Computed values

Crystal	Space group	Theory	Result
BaGe5	Imma	r2SCAN	density 5.81 g/cc; decomposition energy (negative if stable) 126 meV per atom; energy of cohesion 3.76 eV atom⁻¹; N(E_F) 0.23 per eV per atom
TlRhTe2	P-3m1	r2SCAN+rVV10	E_f -0.40 eV atom⁻¹